First-principles data

Formula & Symmetry & Case & Theory & Result \\
\hline
Ta2NbRh & P42/mmc & - & r2SCAN & average Bader volume of Ta 16.0 Å3; average Bader volume of Nb 15.1 Å3; average Bader volume of Rh 20.9 Å3 \\
YZrPSe & R3m & - & r2SCAN & plasma frequency ω$_p$ 2.15 eV; RMS Fermi velocity 3.66 ×10⁵ m/s; ρ$_0$ × λ 44.2 ×10⁻¹⁶ Ω m²; smallest intraband plasma frequency 1.37 eV; largest intraband plasma frequency 2.45 eV; resistivity–mean free path product along the best axis 35.4 ×10⁻¹⁶ Ω m² \\
IrCrSe$_4$ & P2$_1$/c, no. 14 & - & r2SCAN & unsigned on-site spin magnetic moment (Cr, w/ SOC) 2.49 μB; unsigned on-site spin magnetic moment (Ir, w/ SOC) 0.14 μB; unsigned on-site spin magnetic moment (Se, w/ SOC) 0.18 μB; spin contribution to the total magnetic moment with SOC 1.58 μB per formula unit \\
Al$_3$Ga & I4/mmm, no. 139 & - & r2SCAN & ρλ product along the least favorable axis 5.71 ×10⁻¹⁶ Ω m² \\
CrKAs$_2$O$_7$ & P-1, no. 2 & - & r2SCAN+U & mean atomic volume 14.0 Å3/atom \\
RuV$_3$Ta$_2$ & R-3m, no. 166 & Ru-99 Mossbauer data & r2SCAN & δ(Ru) relative to metallic Ru 0.36 mm/s; Ru Mössbauer quadrupole coupling constant e²qQ 0.07 mm/s; ruthenium electric field gradient (V$_{zz}$) 0.86 ×10²¹ V/m²; η$_Q$(Ru) 0.00 \\
In3Ga4Sn2 & P-1 & - & r2SCAN & elastic stiffness C24 1.7 GPa; elastic stiffness C25 2.5 GPa; elastic stiffness C26 0.8 GPa; elastic stiffness C34 0.2 GPa; elastic stiffness C35 -1.3 GPa; elastic stiffness C36 -1.7 GPa \\
K5CrO4F2 & Amm2 & - & r2SCAN+U & conduction-band density-of-states effective mass 4.1 m_e; effective density of states in the conduction band at room temperature 2.1e+20 per cm³; gap to the next-higher conduction band in the same spin channel 1.46 eV; absolute energy difference between the majority- and minority-spin conduction band edges 0.83 eV; hole effective mass m$_h$* 21 m_e; valence-band density-of-states effective mass 12 m_e \\
cubic Ti$_2$MoIr & Fm-3m & - & r2SCAN & bulk modulus B$_0$ 221 GPa \\
BiRh$_2$Y & P4/mmm, no. 123 & - & r2SCAN & mean atomic volume 19.3 Å3/atom \\
ReSrRa$_2$O$_6$ & R-3, no. 148 & - & HSE06 & computed bandgap energy 1.17 eV \\
Y8GaTe4S3 & R-3m & - & r2SCAN+rVV10 & gallium electric field gradient (V$_{zz}$) -0.12 ×10²¹ V/m²; η$_Q$(Ga) 0.00; absolute value of the nuclear quadrupole coupling constant of gallium 0.479 MHz; highest Ga NQR frequency 0.239 MHz; sulfur electric field gradient (V$_{zz}$) 0.92 ×10²¹ V/m²; η$_Q$(S) 0.67 \\
IrNi$_2$MgO$_6$ & R3, no. 146 & - & r2SCAN+U shifted to the HSE06 gap & refractive index in the long-wavelength limit 3.42; optical permittivity ε$_{opt}$ 11.7; real part of the complex refractive index at 589 nm 2.53; long-wavelength birefringence 0.091; birefringence Δn at 589 nm 0.193; direct absorption onset at α = 1 μm⁻¹ 1.05 eV \\
Al$_2$In$_2$Mg$_7$ & C2/m, no. 12 & - & r2SCAN & volume-normalized absorption cross section of a small nanosphere in water (400–700 nm) 5.4 μm²/μm³; volume-normalized absorption cross section of a small nanosphere in water (700–1350 nm) 1.4 μm²/μm³ \\
La3Rh & Cmcm & - & r2SCAN & plasma frequency ω$_p$ 2.81 eV; RMS Fermi velocity 2.88 ×10⁵ m/s; ρ$_0$ × λ 19.4 ×10⁻¹⁶ Ω m²; smallest intraband plasma frequency 2.67 eV; largest intraband plasma frequency 2.98 eV; resistivity–mean free path product along the best axis 17.4 ×10⁻¹⁶ Ω m² \\
PtIrCa$_6$ & P-31c, no. 163 & - & r2SCAN & N(E$_F$) 0.51 per eV per atom \\